Relaxed structures from a DFT study of a Ga vacancy near the interface of HfO2 on GaN(0001)

They can include metastable forms and reference structures, such as a clean host or a free molecule. Learned potentials proposed many of the starting structures, and made any amorphous part.

A periodic cell (Ga74H4Hf36N75O73, charge -1), relaxed in r2SCAN:
262
Lattice="11.4785 0 0 -0.4415 11.47 0 0.3635 -0.1144 23.3649" pbc="T T T"
N 6.724 0.416 0.074
N 8.953 2.597 0.071
N 5.786 3.362 0.066
N 2.57 3.963 0.094
N 10.982 4.719 0.134
N 4.901 6.368 0.089
N 1.839 7.018 0.116
N 10.255 7.867 0.09
N 1.002 10.246 0.099
N 0.574 1.579 0.173
N 7.01 8.632 0.181
N 4.172 9.338 0.192
N 8.021 5.628 0.255
N 9.334 10.921 0.322
N 3.676 0.968 0.361
Ga 4.375 4.556 0.711
Ga 0.563 8.422 0.702
Ga 8.822 9.073 0.726
Ga 8.487 0.84 0.783
Ga 10.737 2.906 0.814
Ga 7.55 3.782 0.781
Ga 1.268 5.254 0.79
Ga 9.844 6.103 0.828
Ga 5.848 10.07 0.834
Ga 2.806 10.583 0.764
Ga 5.398 1.615 0.877
Ga 2.251 2.19 0.893
Ga 6.64 6.856 0.925
Ga 3.56 7.595 0.875
Ga -0.33 11.377 0.986
N 8.473 0.759 2.748
N 4.442 4.561 2.693
N 1.363 5.302 2.739
N 0.522 8.387 2.691
N 8.895 9.13 2.721
N 2.733 10.652 2.745
N 5.383 1.532 2.805
N 2.273 2.242 2.826
N 10.681 2.997 2.782
N 7.576 3.813 2.751
N 9.785 6.097 2.778
N 6.679 6.859 2.818
N 3.584 7.609 2.797
N 5.839 9.969 2.775
N -0.367 11.406 2.881
Ga 6.715 0.259 3.433
Ga 3.612 0.958 3.416
Ga 8.904 2.533 3.41
Ga 5.792 3.334 3.4
Ga 2.699 4.051 3.398
Ga 11.096 4.798 3.417
Ga 8.019 5.592 3.431
Ga 4.893 6.33 3.43
Ga 1.812 7.093 3.418
Ga 10.241 7.89 3.391
Ga 7.137 8.662 3.407
Ga 4.066 9.396 3.423
Ga 0.992 10.125 3.43
Ga 9.314 10.907 3.414
Ga 0.508 1.741 3.465
N 5.044 6.225 5.292
N 1.634 7.041 5.302
N 4.111 9.572 5.304
N 6.725 0.25 5.374
N 3.595 0.985 5.366
N 0.494 1.751 5.406
N 8.897 2.527 5.374
N 5.801 3.29 5.353
N 2.698 4.047 5.359
N 11.078 4.792 5.379
N 8.028 5.594 5.381
N 10.212 7.89 5.361
N 7.146 8.652 5.365
N 0.954 10.153 5.383
N 9.331 10.927 5.37
Ga 8.471 0.739 6.021
Ga 5.367 1.494 5.972
Ga 2.272 2.262 5.991
Ga 10.656 3.031 6.04
Ga 7.566 3.81 5.992
Ga 4.456 4.59 5.992
Ga 1.385 5.332 6.019
Ga 9.793 6.107 6.013
Ga 6.656 6.885 6.008
Ga 0.526 8.372 6.034
Ga 8.894 9.152 6.031
Ga 5.809 9.91 6.012
Ga 2.728 10.631 6.014
Ga 11.102 11.425 6.005
N 5.38 1.491 7.916
N 2.273 2.271 7.938
N 7.58 3.799 7.949
N 4.48 4.567 7.936
N 11.533 -0.02 7.962
N 8.467 0.725 7.977
N 10.664 3.041 8.016
N 1.368 5.325 7.989
N 9.772 6.102 7.982
N 6.674 6.878 7.971
N 0.471 8.384 7.992
N 8.885 9.158 7.991
N 5.804 9.917 7.961
N 2.707 10.683 7.958
N 3.556 7.638 8.174
Ga 3.613 0.999 8.541
Ga 5.797 3.277 8.53
Ga 6.687 0.215 8.59
Ga 0.529 1.748 8.604
Ga 8.885 2.506 8.588
Ga 2.722 4.054 8.553
Ga 11.089 4.845 8.644
Ga 7.992 5.599 8.581
Ga 4.882 6.371 8.563
Ga 1.818 7.123 8.605
Ga 7.114 8.662 8.641
Ga 4.035 9.398 8.586
Ga 0.939 10.176 8.578
Ga 9.35 10.927 8.649
Ga 10.188 7.882 8.654
N 6.697 0.209 10.541
N 3.636 1.014 10.47
N 5.808 3.255 10.462
N 2.757 4.039 10.496
N 7.972 5.588 10.537
N 0.927 10.196 10.518
N 0.559 1.763 10.585
N 8.886 2.484 10.565
N 4.884 6.346 10.576
N 1.763 7.111 10.641
N 10.169 7.882 10.62
N 7.107 8.682 10.601
N 4.031 9.442 10.578
N 9.371 10.935 10.618
N 11.092 4.853 10.663
Ga 2.366 2.271 11.134
Ga 10.665 3.028 11.081
Ga 7.539 3.786 11.053
Ga 4.523 4.533 11.124
Ga 6.657 6.895 11.144
Ga 3.557 7.661 11.148
Ga 0.451 8.448 11.14
Ga 2.702 10.722 11.091
Ga 8.436 0.671 11.175
Ga 5.39 1.496 11.162
Ga 1.456 5.276 11.151
Ga 11.573 -0.022 11.267
Ga 9.691 6.119 11.303
Ga 5.763 9.949 11.279
Ga 8.865 9.16 11.36
O 10.592 2.804 12.938
O 7.508 3.675 12.926
H 8.844 9.254 12.911
O 2.49 11.04 12.876
O 5.362 1.289 12.969
O 2.507 2.39 13.034
O 4.813 4.223 12.956
O 2.064 5.249 12.966
O 6.416 6.908 12.997
O 0.607 8.64 13.02
O 0.321 0.085 13.143
O 8.303 0.61 13.104
O 9.235 6.228 13.081
O 3.387 7.872 13.074
O 5.639 9.944 13.146
Hf 8.808 2.472 13.906
Hf 1.548 7.052 13.874
Hf 0.696 1.935 13.99
Hf 6.451 5.112 14.087
Hf 3.916 0.834 14.17
Hf 5.132 8.045 14.175
Hf 3.356 4.348 14.345
Hf 1.228 10.2 14.346
O 4.708 6.04 14.618
Hf 6.878 11.083 14.633
O 11.442 5.99 14.681
Hf 9.435 6.188 15.015
O 6.818 9.003 14.979
O 8.956 4.106 15.061
O 1.874 0.813 15.168
O 1.486 3.412 15.212
O 3.085 10.454 15.173
O 10.46 1.843 15.375
O 2.419 5.92 15.427
O 5.566 0.397 15.549
O 7.75 1.71 15.524
O 3.982 2.539 15.463
O 1.463 8.276 15.479
O 7.44 6.327 15.584
O 6.04 4.101 15.778
O -0.149 10.162 15.81
O 8.55 10.726 15.871
O 4.301 8.387 16.115
O 9.697 7.945 16.232
Hf 0.699 4.956 16.326
Hf 10.713 0.182 16.677
Hf 6.009 2.231 16.698
Hf 7.835 8.844 16.654
Hf 9.372 3.142 16.91
O 9.991 5.262 16.86
Hf 4.197 10.399 16.858
Hf 2.517 2.221 17.046
Hf 2.988 7.139 16.993
O 6.243 10.178 17.13
Hf -0.002 8.592 17.188
O 4.662 5.864 17.303
O 2.43 4.358 17.369
Hf 6.687 5.465 17.422
O 0.722 6.598 17.521
O 0.845 1.199 17.556
O 7.543 3.454 17.592
O 11.394 3.601 17.61
O 3.554 0.523 17.707
O 6.899 7.512 17.91
O 2.061 8.915 17.859
O 9.801 1.435 18.047
O 4.433 2.841 18.102
O 10.646 10.21 18.203
O 6.121 0.929 18.347
O 8.208 9.588 18.663
Hf 3.833 4.746 18.797
O 8.429 5.807 18.81
O 4.434 9.84 18.847
Hf 10.407 5.629 18.862
O 3.078 6.735 19.057
O 10.426 7.662 19.116
Hf 11.532 2.263 19.196
Hf 6.387 10.579 19.162
O 2.143 2.704 19.316
O 5.873 4.862 19.253
Hf 4.325 1.167 19.62
O 10.071 3.724 19.633
Hf 7.928 7.597 19.709
Hf 2.858 8.937 19.711
Hf 9.649 10.491 19.955
O 11.401 0.577 20.327
O 8.361 0.18 20.433
O 6.447 8.929 20.434
O 2.348 10.726 20.356
O 5.71 0.071 20.739
O 5.544 2.521 20.689
O 1.369 5.12 20.699
O 1.349 7.899 20.829
O 3.904 4.712 20.952
O 9.044 8.758 21.002
O 10.07 5.906 21.065
O 4.004 7.923 21.113
Hf 6.155 4.427 21.168
O 6.908 6.466 21.165
O 11.174 9.872 21.24
O 2.961 1.493 21.334
O 11.679 2.867 21.287
O 7.932 3.43 21.264
Hf 10.843 7.842 21.303
Hf 2.145 3.35 21.431
Hf 2.635 6.444 21.412
Hf 7.088 1.351 21.501
Hf 1.448 -0.05 21.626
Hf 9.99 3.93 21.672
Hf 5.786 8.029 22.056
H 8.287 5.751 22.629
H 3.997 0.957 22.708
H 9.799 10.809 22.675

A periodic cell (Ga74H4Hf36N75O73, charge +1), relaxed in r2SCAN:
262
Lattice="11.4785 0 0 -0.4415 11.47 0 0.3635 -0.1144 23.3649" pbc="T T T"
N 6.724 0.398 0.077
N 8.958 2.588 0.068
N 5.785 3.358 0.079
N 2.575 3.966 0.118
N 10.992 4.717 0.139
N 4.901 6.364 0.125
N 10.265 7.863 0.096
N 1.006 10.24 0.11
N 0.58 1.578 0.169
N 1.859 7.017 0.159
N 7.006 8.616 0.222
N 4.17 9.315 0.236
N 8.018 5.626 0.273
N 9.338 10.911 0.322
N 3.675 0.953 0.369
Ga 4.383 4.553 0.715
Ga 0.572 8.417 0.71
Ga 8.826 9.062 0.72
Ga 8.49 0.829 0.772
Ga 10.742 2.902 0.802
Ga 7.557 3.771 0.768
Ga 1.272 5.257 0.809
Ga 9.849 6.098 0.819
Ga 2.806 10.57 0.779
Ga 5.4 1.604 0.867
Ga 2.256 2.185 0.89
Ga 3.579 7.576 0.933
Ga 5.843 10.059 0.858
Ga 6.631 6.839 0.953
Ga -0.329 11.375 0.979
N 8.474 0.747 2.743
N 7.592 3.797 2.743
N 4.464 4.55 2.725
N 0.535 8.379 2.714
N 8.889 9.119 2.725
N 5.388 1.517 2.8
N 2.28 2.244 2.829
N 10.69 2.994 2.777
N 1.374 5.314 2.77
N 9.794 6.092 2.776
N 5.825 9.953 2.811
N 2.742 10.637 2.771
N 6.672 6.829 2.87
N 3.621 7.572 2.883
N -0.369 11.406 2.879
Ga 6.72 0.252 3.425
Ga 3.617 0.956 3.402
Ga 8.918 2.518 3.392
Ga 5.818 3.306 3.378
Ga 2.705 4.049 3.39
Ga 11.102 4.792 3.404
Ga 8.045 5.565 3.413
Ga 10.241 7.886 3.377
Ga 7.135 8.652 3.402
Ga 0.987 10.13 3.423
Ga 9.314 10.899 3.401
Ga 0.513 1.74 3.452
Ga 4.917 6.281 3.502
Ga 1.826 7.101 3.456
Ga 4.058 9.378 3.467
N 5.824 3.302 5.338
N 6.713 0.236 5.373
N 3.599 1.001 5.357
N 0.513 1.769 5.399
N 8.915 2.514 5.362
N 2.752 4.106 5.356
N 11.096 4.806 5.375
N 8.027 5.575 5.37
N 1.733 7.105 5.381
N 10.2 7.89 5.354
N 7.095 8.605 5.368
N 4.053 9.472 5.389
N 0.941 10.171 5.383
N 9.318 10.912 5.364
Ga 5.37 1.507 5.948
Ga 4.551 4.686 5.875
Ga 6.626 6.806 5.93
Ga 11.53 -0.027 5.986
Ga 8.467 0.733 6
Ga 2.297 2.295 5.961
Ga 10.667 3.038 6.018
Ga 7.592 3.786 5.971
Ga 1.392 5.349 5.983
Ga 9.794 6.108 5.992
Ga 0.493 8.393 5.998
Ga 8.872 9.134 6.008
Ga 5.793 9.91 5.983
Ga 2.712 10.671 5.978
N 3.622 7.591 6.51
N 3.492 7.718 7.699
N 11.523 -0.003 7.948
N 5.375 1.5 7.898
N 2.271 2.296 7.914
N 7.585 3.803 7.931
N 4.486 4.607 7.861
N 6.657 6.882 7.919
N 5.806 9.925 7.948
N 2.689 10.704 7.942
N 8.466 0.732 7.961
N 10.664 3.052 8
N 1.372 5.335 7.969
N 9.777 6.114 7.968
N 0.457 8.413 7.975
N 8.871 9.165 7.976
Ga 3.603 1.042 8.528
Ga 5.81 3.272 8.499
Ga 2.729 4.064 8.524
Ga 6.703 0.246 8.582
Ga 0.526 1.763 8.591
Ga 8.891 2.507 8.581
Ga 11.073 4.835 8.638
Ga 8.017 5.589 8.562
Ga 1.629 7.089 8.639
Ga 10.157 7.896 8.65
Ga 7.117 8.673 8.629
Ga 4.071 9.606 8.625
Ga 0.917 10.207 8.573
Ga 9.344 10.939 8.641
Ga 5.043 6.227 8.65
N 3.631 1.018 10.449
N 5.8 3.274 10.429
N 6.687 0.212 10.528
N 8.881 2.49 10.55
N 2.764 4.048 10.462
N 7.965 5.598 10.514
N 4.865 6.373 10.542
N 4.014 9.423 10.527
N 0.92 10.209 10.503
N 0.556 1.775 10.565
N 1.791 7.129 10.562
N 10.173 7.886 10.608
N 7.104 8.686 10.579
N 9.364 10.943 10.608
N 11.096 4.866 10.651
Ga 7.537 3.789 11.047
Ga 2.358 2.277 11.128
Ga 10.661 3.034 11.081
Ga 4.511 4.521 11.136
Ga 1.463 5.272 11.143
Ga 0.446 8.47 11.135
Ga 2.682 10.74 11.09
Ga 8.429 0.679 11.184
Ga 5.383 1.508 11.152
Ga 6.681 6.911 11.16
Ga 3.549 7.672 11.191
Ga 11.563 -0.005 11.265
Ga 9.688 6.124 11.309
Ga 5.77 9.954 11.282
Ga 8.868 9.172 11.353
O 5.343 1.306 12.948
O 10.583 2.805 12.928
O 7.503 3.672 12.908
O 4.811 4.237 12.94
O 2.075 5.281 12.931
H 8.832 9.244 12.901
O 2.502 11.028 12.866
O 2.494 2.401 13.011
O 6.394 6.899 12.976
O 0.622 8.626 12.992
O 0.324 0.088 13.128
O 8.288 0.615 13.103
O 9.217 6.232 13.075
O 3.385 7.868 13.053
O 5.61 9.923 13.123
Hf 8.804 2.474 13.916
Hf 1.522 7.044 13.901
Hf 0.689 1.941 13.992
Hf 6.469 5.106 14.1
Hf 3.918 0.834 14.172
Hf 5.129 8.046 14.189
Hf 3.363 4.35 14.352
Hf 1.229 10.202 14.351
O 4.715 6.037 14.613
O 11.433 5.978 14.667
Hf 6.89 11.088 14.667
Hf 9.428 6.193 15.023
O 6.815 9.006 14.964
O 1.879 0.811 15.148
O 8.908 4.118 15.058
O 1.488 3.423 15.187
O 3.085 10.451 15.166
O 10.456 1.854 15.367
O 2.421 5.917 15.419
O 5.561 0.402 15.542
O 7.756 1.702 15.533
O 3.973 2.545 15.453
O 1.456 8.287 15.473
O 7.429 6.349 15.582
O 6.03 4.098 15.771
O -0.149 10.166 15.807
O 8.552 10.717 15.87
O 4.292 8.38 16.109
O 9.695 7.94 16.233
Hf 0.696 4.945 16.327
Hf 10.71 0.181 16.682
Hf 6.004 2.227 16.715
Hf 7.823 8.821 16.656
O 9.992 5.258 16.848
Hf 9.361 3.14 16.917
Hf 4.194 10.393 16.859
Hf 2.982 7.126 17.007
Hf 2.522 2.216 17.055
O 6.245 10.181 17.11
Hf 0.001 8.594 17.198
O 4.648 5.851 17.304
O 2.428 4.353 17.361
Hf 6.668 5.467 17.427
O 0.845 1.2 17.549
O 0.736 6.598 17.496
O 7.529 3.456 17.594
O 11.389 3.596 17.604
O 3.553 0.517 17.708
O 6.872 7.511 17.918
O 2.06 8.908 17.864
O 9.795 1.438 18.042
O 4.43 2.834 18.103
O 10.637 10.213 18.198
O 6.12 0.916 18.346
O 8.203 9.567 18.661
Hf 3.819 4.734 18.811
O 8.427 5.822 18.801
O 4.441 9.818 18.838
Hf 10.397 5.635 18.858
O 3.076 6.726 19.065
O 10.481 7.665 19.111
Hf 11.53 2.262 19.197
Hf 6.388 10.567 19.156
O 2.135 2.722 19.32
O 5.865 4.86 19.253
Hf 4.322 1.146 19.634
O 10.064 3.725 19.623
Hf 7.903 7.594 19.726
Hf 2.864 8.922 19.718
Hf 9.651 10.48 19.955
O 11.41 0.567 20.319
O 8.363 0.166 20.426
O 2.367 10.724 20.354
O 6.446 8.932 20.458
O 5.712 0.053 20.738
O 5.548 2.503 20.691
O 1.377 5.126 20.737
O 1.371 7.898 20.864
O 3.91 4.7 20.966
O 9.05 8.739 20.996
O 10.066 5.904 21.057
O 4.015 7.914 21.123
Hf 6.153 4.407 21.162
O 6.894 6.459 21.183
O 11.177 9.864 21.241
O 2.962 1.492 21.332
O 11.669 2.863 21.282
O 7.932 3.417 21.267
Hf 10.857 7.832 21.3
Hf 2.136 3.348 21.445
Hf 7.094 1.331 21.496
Hf 2.65 6.441 21.45
Hf 1.455 -0.061 21.618
Hf 9.985 3.927 21.661
Hf 5.783 8.023 22.074
H 8.272 5.758 22.649
H 3.994 0.935 22.715
H 9.807 10.795 22.675

A periodic cell (Ga74H4Hf36N75O73, charge +1), relaxed in r2SCAN:
262
Lattice="11.4785 0 0 -0.4415 11.47 0 0.3635 -0.1144 23.3649" pbc="T T T"
N 6.716 0.41 0.093
N 8.948 2.592 0.094
N 5.779 3.352 0.095
N 2.564 3.956 0.114
N 4.91 6.345 0.063
N 1.813 7.009 0.072
N 10.246 7.865 0.1
N 0.996 10.243 0.113
N 0.561 1.573 0.198
N 10.976 4.718 0.155
N 6.997 8.624 0.207
N 4.171 9.348 0.175
N 8.009 5.627 0.277
N 9.323 10.914 0.339
N 3.671 0.963 0.382
Ga 4.368 4.55 0.7
Ga 0.556 8.417 0.677
Ga 8.813 9.065 0.72
Ga 2.801 10.579 0.748
Ga 8.479 0.836 0.79
Ga 10.731 2.904 0.821
Ga 7.545 3.777 0.783
Ga 1.263 5.257 0.772
Ga 9.833 6.101 0.828
Ga 3.546 7.586 0.76
Ga 5.838 10.067 0.825
Ga 5.394 1.61 0.887
Ga 2.242 2.185 0.893
Ga 6.62 6.849 0.926
Ga -0.342 11.368 0.99
N 4.435 4.573 2.717
N 3.575 7.603 2.67
N 0.527 8.373 2.7
N 8.888 9.118 2.733
N 8.46 0.751 2.768
N 5.377 1.535 2.827
N 2.272 2.235 2.84
N 10.677 3.001 2.803
N 7.569 3.811 2.765
N 1.363 5.316 2.756
N 9.768 6.094 2.792
N 6.643 6.846 2.847
N 5.816 9.954 2.801
N 2.737 10.637 2.761
N -0.375 11.398 2.89
Ga 1.853 7.105 3.327
Ga 4.046 9.342 3.325
Ga 6.7 0.252 3.432
Ga 3.61 0.947 3.406
Ga 8.897 2.53 3.413
Ga 5.786 3.341 3.394
Ga 2.691 4.041 3.388
Ga 11.091 4.804 3.408
Ga 8.003 5.588 3.428
Ga 4.84 6.359 3.354
Ga 10.243 7.882 3.379
Ga 7.133 8.653 3.399
Ga 0.983 10.123 3.413
Ga 9.306 10.9 3.412
Ga 0.501 1.736 3.461
N 4.656 6.588 5.328
N 2.155 7.19 5.322
N 3.966 9.044 5.314
N 6.65 0.185 5.385
N 3.61 0.893 5.368
N 0.496 1.752 5.404
N 8.887 2.531 5.385
N 5.759 3.372 5.361
N 2.701 4.035 5.356
N 11.136 4.865 5.386
N 7.949 5.628 5.392
N 10.304 7.871 5.363
N 7.152 8.642 5.365
N 0.958 10.142 5.373
N 9.323 10.916 5.37
N 3.599 7.61 5.809
Ga 8.444 0.716 6.014
Ga 5.353 1.517 5.969
Ga 2.282 2.222 5.981
Ga 10.673 3.055 6.032
Ga 7.554 3.817 5.999
Ga 4.41 4.651 5.998
Ga 1.457 5.36 6.018
Ga 9.769 6.115 6.013
Ga 6.597 6.92 6.021
Ga 0.606 8.369 6.029
Ga 8.931 9.135 6.024
Ga 5.776 9.83 6.008
Ga 2.728 10.552 6.001
Ga 11.094 11.425 5.998
N 5.375 1.508 7.906
N 2.29 2.246 7.924
N 7.572 3.804 7.945
N 4.464 4.645 7.933
N 2.746 10.592 7.942
N 11.544 -0.035 7.95
N 8.453 0.708 7.964
N 10.679 3.056 8.002
N 1.422 5.376 7.977
N 9.756 6.102 7.973
N 6.591 6.886 7.972
N 0.567 8.343 7.98
N 8.908 9.136 7.981
N 5.753 9.861 7.95
Ga 3.626 0.961 8.532
Ga 5.788 3.303 8.529
Ga 6.666 0.201 8.579
Ga 0.532 1.742 8.597
Ga 8.886 2.504 8.576
Ga 2.726 4.036 8.556
Ga 11.104 4.866 8.637
Ga 7.966 5.603 8.583
Ga 10.229 7.865 8.648
Ga 7.129 8.655 8.645
Ga 0.947 10.165 8.576
Ga 9.353 10.92 8.644
Ga 4.793 6.446 8.653
Ga 1.96 7.143 8.667
Ga 4.019 9.284 8.653
N 6.692 0.193 10.521
N 3.637 0.99 10.451
N 8.887 2.482 10.542
N 5.801 3.257 10.451
N 2.76 4.027 10.487
N 7.971 5.591 10.528
N 0.933 10.19 10.505
N 0.56 1.758 10.564
N 11.107 4.857 10.644
N 4.87 6.356 10.613
N 1.806 7.113 10.645
N 10.194 7.876 10.602
N 7.118 8.676 10.591
N 4.029 9.399 10.596
N 9.374 10.931 10.604
Ga 7.541 3.782 11.045
Ga 2.366 2.253 11.13
Ga 10.669 3.026 11.07
Ga 4.52 4.52 11.145
Ga 0.466 8.446 11.145
Ga 2.703 10.71 11.098
Ga 8.435 0.669 11.167
Ga 5.39 1.488 11.151
Ga 1.468 5.267 11.162
Ga 6.67 6.894 11.165
Ga 11.575 -0.023 11.266
Ga 9.699 6.116 11.299
Ga 3.566 7.65 11.27
Ga 8.883 9.156 11.349
Ga 5.776 9.94 11.289
O 10.596 2.806 12.921
O 7.512 3.67 12.908
H 8.865 9.238 12.898
O 2.494 11.031 12.871
O 5.36 1.279 12.951
O 2.501 2.383 13.017
O 4.814 4.217 12.961
O 2.079 5.268 12.963
O 6.421 6.897 13.001
O 0.618 8.635 13.012
O 0.326 0.09 13.132
O 8.301 0.616 13.087
O 9.249 6.233 13.07
O 3.386 7.885 13.135
O 5.643 9.929 13.141
Hf 8.816 2.473 13.904
Hf 1.529 7.05 13.906
Hf 0.698 1.944 13.991
Hf 6.467 5.094 14.098
Hf 3.919 0.834 14.166
Hf 5.155 8.035 14.211
Hf 3.368 4.359 14.364
Hf 1.229 10.205 14.351
O 4.718 6.033 14.624
Hf 6.883 11.095 14.633
O 11.439 5.983 14.685
Hf 9.43 6.197 15.014
O 6.828 9.016 14.981
O 8.925 4.117 15.05
O 1.877 0.817 15.16
O 1.486 3.424 15.204
O 3.084 10.457 15.173
O 10.459 1.862 15.372
O 2.422 5.93 15.443
O 5.566 0.4 15.542
O 7.749 1.709 15.511
O 3.981 2.541 15.451
O 1.449 8.287 15.493
O 7.433 6.329 15.575
O 6.029 4.102 15.784
O 11.328 10.174 15.811
O 8.556 10.744 15.866
O 4.304 8.389 16.129
O 9.7 7.953 16.227
Hf 0.7 4.961 16.337
Hf 10.714 0.194 16.683
Hf 6.014 2.23 16.701
Hf 7.849 8.868 16.659
O 9.984 5.265 16.849
Hf 9.369 3.152 16.905
Hf 4.2 10.404 16.857
Hf 2.528 2.216 17.039
Hf 2.986 7.148 17.014
O 6.247 10.191 17.13
Hf -0.004 8.604 17.187
O 4.659 5.875 17.315
O 2.43 4.348 17.37
Hf 6.69 5.471 17.424
O 0.842 1.225 17.549
O 0.712 6.606 17.533
O 7.542 3.453 17.587
O 11.384 3.635 17.643
O 3.554 0.525 17.706
O 6.921 7.516 17.901
O 2.065 8.921 17.867
O 9.805 1.449 18.049
O 4.438 2.842 18.094
O 10.65 10.217 18.208
O 6.116 0.939 18.354
O 8.214 9.607 18.661
Hf 3.837 4.734 18.791
O 8.427 5.788 18.811
O 4.437 9.854 18.849
Hf 10.407 5.612 18.867
O 3.072 6.732 19.078
O 10.37 7.652 19.128
Hf 11.534 2.271 19.201
Hf 6.391 10.595 19.159
O 2.166 2.688 19.327
O 5.873 4.863 19.256
Hf 4.317 1.172 19.623
O 10.06 3.714 19.653
Hf 7.958 7.598 19.688
Hf 2.859 8.973 19.716
Hf 9.643 10.505 19.962
O 11.402 0.584 20.326
O 8.357 0.194 20.44
O 6.458 8.934 20.414
O 2.339 10.757 20.351
O 5.705 0.078 20.745
O 5.535 2.532 20.7
O 1.338 5.108 20.655
O 1.322 7.921 20.794
O 3.885 4.716 20.949
O 9.033 8.774 21.016
O 10.07 5.902 21.082
O 3.995 7.939 21.122
Hf 6.153 4.44 21.166
O 6.923 6.477 21.154
O 11.687 2.864 21.303
O 7.923 3.439 21.29
Hf 2.599 6.449 21.333
Hf 10.824 7.85 21.298
O 11.162 9.885 21.261
O 2.958 1.498 21.369
Hf 2.154 3.353 21.419
Hf 7.076 1.356 21.506
Hf 1.435 -0.033 21.627
Hf 9.987 3.928 21.675
Hf 5.801 8.028 22.013
H 8.278 5.747 22.648
H 3.994 0.958 22.728
H 9.791 10.802 22.692
